Computed values

At the DFT-r2SCAN level, Sn2Pd4CaSr (P-6m2, No. 187) shows a width of hyperbolic range of 0.00 eV and a mean interband ε2 from 800 to 2500 nm of 8.7.